crystal; system; method; remark; result
a-SiO_x with x = 1.5 (simulation cell: Si44O66); reaction Si-Si + HF → Si-F + H-Si of one molecule with one Si-Si bond, at one 2.42 Å bond picked for a low transition state, with the attacked Si bonded to 2 O and 2 Si, and the leaving Si to 2 O and 2 Si at angles of 101°, 105° and 125° to the bond; rev-vdW-DF2 on r2SCAN+rVV10 geometries; "barely checked against measurements; the glass is a bond-switching model; other bonds change too; probably about 0.2 eV too low, to judge by coupled cluster on molecules"; "ΔE‡ (relative to the separated gas molecule and glass) 0.67 eV; Ea (from the molecule's lowest state next to the bond) 1.01 eV"
bare W(110) slab; "reaction [C5H13O2Si]* + Ru(tmm)(CO)3 → [C5H13O2Si]Ru(tmm)(CO)2* + CO (Ru(tmm)(CO)3 = tricarbonyl(trimethylenemethane)ruthenium) at a full inhibitor layer of trimethoxy(propyl)silane (bound by Si(nPr)(OMe)3 → SiC5H13O2* + CH2O* + ½ H2; 2.0 per nm²), 1.48 nm² cell"; optB88-vdW//r2SCAN+rVV10; "not checked against measurements; an unconfirmed saddle"; "TS energy relative to separated reactants 0.99 eV; barrier height measured from the adsorbed state 1.84 eV"
(101) face of α-cristobalite (SiO2) bearing 4.9 single silanol groups per square nanometer; "reaction O-H* + Ru(EtCp)2 → O-Ru(EtCp)* + EtCpH (Ru(EtCp)2 = bis(ethylcyclopentadienyl)ruthenium) at a full inhibitor layer of (dimethylamino)trimethylsilane (bound by SiMe3(NMe2) + H* → SiC3H9* + C2H7N; 2.5 per nm²), less one molecule per cell,, 1.63 nm² cell"; HSE06-D3(BJ)//r2SCAN+rVV10; "not checked against measurements; from a constrained structure, not a true saddle"; "TS energy relative to separated reactants 1.81 eV; barrier height measured from the adsorbed state 2.70 eV"
a-Al2O3 (7.2 OH/nm²); "reaction MoCl5 → MoCl4* + Cl* at a full inhibitor layer of hexafluoroacetylacetone (enol) (bound by Hhfac + OH* → C5HO2F6* + H2O; 2.7 per nm²), less one molecule per cell,, 1.11 nm² cell"; r2SCAN+rVV10; "not checked against measurements; one patch of a glass that a learned potential made; the slab has a lower form"; "TS energy relative to separated reactants -0.46 eV; barrier height measured from the adsorbed state 0.55 eV; shift of the transition-state energy by the inhibitor, inhibited less uninhibited surface, each at its best site 1.30 eV"
a-Si3N4 surface bearing 4.3 NH2 groups and 4.3 NH groups per nm²; "reaction N-H* + Ru(EtCp)(dmpd) → N-Ru(EtCp)* + Hdmpd (Ru(EtCp)(dmpd) = (2,4-dimethylpentadienyl)(ethylcyclopentadienyl)ruthenium) at a full inhibitor layer of acetylacetone (enol) (bound by Hacac + NH2* → C5H7O2* + NH3; 3.4 per nm²), 1.16 nm² cell"; rev-vdW-DF2//r2SCAN+rVV10; "not checked against measurements; from a constrained structure, not a true saddle; its edge-sharing tetrahedra may be unusually reactive; one patch of a glass that a learned potential made; other bonds change too; the slab has a lower form"; "TS energy relative to separated reactants 5.41 eV; barrier height measured from the adsorbed state 6.06 eV; shift of the transition-state energy by the inhibitor, inhibited less uninhibited surface, each at its best site 5.00 eV"
bare Cu(111) slab; "reaction [C8H17S]* + Ru(EtCp)2 → EtCp* + [C8H17S]Ru(EtCp) (Ru(EtCp)2 = bis(ethylcyclopentadienyl)ruthenium) at a full inhibitor layer of 1-octanethiol (bound by OctSH → C8H17S* + ½ H2; 6.1 per nm²), less one molecule per cell,, 1.48 nm² cell"; r2SCAN+rVV10; "not checked against measurements; a higher saddle may lie on the way; an inhibitor lifts off the surface, over an unknown barrier; from a constrained structure, not a true saddle; includes a rearrangement of the surface; the top may be a constrained point on the way into the layer"; TS energy relative to separated reactants 2.22 eV
bare TiN(100); "reaction [C6H6N]* + HfCl4 → Cl* + [C6H6N]HfCl3 at a full inhibitor layer of aniline (bound by aniline → C6H6N* + ½ H2; 4.5 per nm²), 1.78 nm² cell"; r2SCAN+rVV10; "not checked against measurements; from a constrained structure, not a true saddle; the constraint may raise the top"; "TS energy relative to separated reactants 1.01 eV; barrier height measured from the adsorbed state 1.40 eV"
amorphous organosilicate dielectric (SiCOH) averaging 0.67 methyl groups per silicon atom (simulated as Si27C18O45H54); reaction Si-O + NH3 → Si-NH2 + H-O of one molecule with one Si-O bond, at one 1.63 Å bond picked for a low transition state, with the attacked Si bonded to 4 O, and the leaving O to 2 Si at an angle of 126° to the bond; rev-vdW-DF2 on r2SCAN+rVV10 geometries; "barely checked against measurements; the glass is a bond-switching model; probably about 0.2 eV too low, to judge by coupled cluster on molecules"; "ΔE‡ (relative to the separated gas molecule and glass) 0.90 eV; Ea (from the molecule's lowest state next to the bond) 1.27 eV"
bare Ru(0001) slab; "reaction [C2H5S]* + Ru(EtCp)2 → EtCp* + [C2H5S]Ru(EtCp) (Ru(EtCp)2 = bis(ethylcyclopentadienyl)ruthenium) at a full inhibitor layer of ethanethiol (bound by EtSH → C2H5S* + ½ H2; 6.3 per nm²), less one molecule per cell,, 1.57 nm² cell"; rev-vdW-DF2//r2SCAN+rVV10; "not checked against measurements; from a constrained structure, not a true saddle"; "TS energy relative to separated reactants 4.87 eV; barrier height measured from the adsorbed state 5.40 eV"
a-HfO2 (6.7 OH/nm²); "reaction O-H* + HfCpCl3 → O-Hf(C5H5)Cl2* + HCl (HfCpCl3 = trichloro(cyclopentadienyl)hafnium) at a full inhibitor layer of (dimethylamino)trimethylsilane (bound by SiMe3(NMe2) + H* → SiC3H9* + C2H7N; 2.5 per nm²), less one molecule per cell,, 1.19 nm² cell"; rev-vdW-DF2//r2SCAN+rVV10; "not checked against measurements; one patch of a glass that a learned potential made"; "TS energy relative to separated reactants 0.11 eV; barrier height measured from the adsorbed state 1.07 eV; shift of the transition-state energy by the inhibitor, inhibited less uninhibited surface, each at its best site 1.06 eV; reaction energy with the products still adsorbed, referenced to the separated reactants -0.09 eV; net reaction energy with reactants and products at infinite separation 0.02 eV"
Si36N22C28H54 model of a-SiCN:H at 39 at% H; reaction Si-C + NH3 → Si-NH2 + H-C of one molecule with one Si-C bond, at one 1.85 Å bond picked as typical, with the attacked Si bonded to 1 H, 1 N and 2 C, and the leaving C to 1 H and 3 Si at angles of 106°, 110° and 116° to the bond; PBE0-D3(BJ) on r2SCAN+rVV10 geometries; "barely checked against measurements; the glass is a bond-switching model; other bonds change too; probably about 0.2 eV too low, to judge by coupled cluster on molecules"; "ΔE‡ (relative to the separated gas molecule and glass) 2.87 eV; Ea (from the molecule's lowest state next to the bond) 3.23 eV"
hydrogenated amorphous silicon nitride (a-SiN:H, 20 at.% H, Si44N62H26 supercell); reaction Si-H + CH3OH → Si-OCH3 + H2 of one molecule with one Si-H bond, at one 1.47 Å bond picked as typical, with the attacked Si bonded to H at 1.47, N at 1.70, N at 1.73 and N at 1.78 Å, and the leaving H to 1 Si; PBE0-D3(BJ) on r2SCAN+rVV10 geometries; "barely checked against measurements; the glass is a bond-switching model; probably about 0.2 eV too low, to judge by coupled cluster on molecules"; "ΔE‡ (relative to the separated gas molecule and glass) 1.96 eV; Ea (from the molecule's lowest state next to the bond) 1.62 eV"
vitreous Hf2Si2O5N2; reaction Hf-O + H2O → Hf-OH + H-O of one molecule with one Hf-O bond, at one 2.36 Å bond picked as typical, with the attacked Hf bonded to 6 O and 1 N, and the leaving O to 3 Hf at angles of 91° and 124° to the bond; rev-vdW-DF2 on r2SCAN+rVV10 geometries; "barely checked against measurements; a learned potential made the glass; other bonds change too; probably about 0.2 eV too low, to judge by coupled cluster on molecules; the search is unsure in glasses with a metal"; "ΔE‡ (relative to the separated gas molecule and glass) 1.09 eV; Ea (from the molecule's lowest state next to the bond) 1.24 eV"
hydroxylated monoclinic ZrO2(-111) with 4.5 bridging OH nm⁻²; "reaction [C2H5O]* + Ru(EtCp)2 → EtCp* + [C2H5O]Ru(EtCp) (Ru(EtCp)2 = bis(ethylcyclopentadienyl)ruthenium) at a full inhibitor layer of ethanol (bound by EtOH + OH* → C2H5O* + H2O; 4.5 per nm²), less one molecule per cell,, 1.33 nm² cell"; r2SCAN+rVV10; "not checked against measurements; a higher saddle may lie on the way; from a constrained structure, not a true saddle; the constraint may raise the top"; "TS energy relative to separated reactants 3.01 eV; barrier height measured from the adsorbed state 3.92 eV"
phosphosilicate glass (PSG) with P:Si = 1:8 (Si32P4O74 model); reaction Si-O + NH3 → Si-NH2 + H-O of one molecule with one Si-O bond, at one 1.62 Å bond picked as typical, with the attacked Si bonded to 4 O, and the leaving O to 2 Si at an angle of 131° to the bond; r2SCAN+rVV10; "barely checked against measurements; the glass is a bond-switching model; probably about 0.2 eV too low, to judge by coupled cluster on molecules"; "ΔE‡ (relative to the separated gas molecule and glass) 1.59 eV; Ea (from the molecule's lowest state next to the bond) 1.88 eV"
bare Mo(110) slab; "reaction [C4H9S]* + GaCl3 → Cl* + [C4H9S]GaCl2* at a full inhibitor layer of butanethiol (bound by BuSH → C4H9S* + ½ H2; 5.9 per nm²), 1.54 nm² cell"; optB88-vdW//r2SCAN+rVV10; "not checked against measurements; the top may be a constrained point on the way into the layer"; TS energy relative to separated reactants 1.29 eV